First-principles data

Cl1 Mn1 O3 (Cmc2_1, #36) by r²SCAN+rVV10 → calculated min. direct gap 2.03 eV
Mn2O(PO4)2 (Pnma) by hybrid DFT (HSE06) → calculated min. direct gap 2.06 eV
NaOH·4H2O (C2, #5) by hybrid DFT (HSE06) → calculated min. direct gap 6.65 eV, calculated band gap in the presence of spin-orbit coupling 6.47 eV
C24H30Fe4O14 (P-1, #2) by hybrid DFT (HSE06) → calculated min. direct gap 1.62 eV
Ge1 Ir1 Se1 (P2_1, #4) by DFT (r2SCAN) → calculated min. direct gap 1.05 eV, calculated band gap in the presence of spin-orbit coupling 0.82 eV
Br8 Ge2 K1 Pu1 (P-1, #2) by hybrid DFT (HSE06) → calculated min. direct gap 2.97 eV
Ag5 Al2 F12 (C2/m, #12) by hybrid DFT (HSE06) → calculated min. direct gap 2.07 eV
Ca1 Cl6 Na1 U1 (P-31c, #163) by hybrid DFT (HSE06) → calculated min. direct gap 3.16 eV
B1 K2 N2 Rb1 (I4/mmm, #139) by hybrid DFT (HSE06) → calculated min. direct gap 2.55 eV, calculated band gap in the presence of spin-orbit coupling 2.54 eV
C6H10N2O2 (P-1, #2) by hybrid DFT (HSE06) → calculated min. direct gap 5.99 eV, calculated band gap in the presence of spin-orbit coupling 5.94 eV
Al1 O5 Os1 Sr1 (C2/c, #15) by hybrid DFT (HSE06) → calculated min. direct gap 2.70 eV
GaV2Cl6 (C2/m) by hybrid DFT (HSE06) → calculated min. direct gap 1.44 eV